Compound & System & Theory & Remark & Reactant adsorption energy (negative if bound) [eV] & ΔE_rxn (separated reactants → separated products) [eV] & Reaction energy from separated reactants to separated products at the most favorable site found [eV] & Reaction energy from isolated reactants to adsorbed products (before desorption) [eV] & Gaseous product desorption energy [eV] \\
\hline
α-cristobalite SiO2(101) at a hydroxyl coverage of 4.9 nm⁻² (one OH per silanol Si) & reaction Mg-O-H* + SiCl4 → Mg-O-SiCl3* + HCl (next cycle's ligand exchange; following O-H* + MgCp2 → O-Mg(C5H5)* + CpH and then O-Mg(C5H5)* + H2O → O-Mg(OH)* + CpH; the grafted Mg is bonded to two O and one OH of the surface), computational cell spanning 1.63 nm^2 & r2SCAN+rVV10 & not checked against measurements; the starting surface has a lower form & -1.49 & -0.75 & -0.98 & -1.21 & 0.47 \\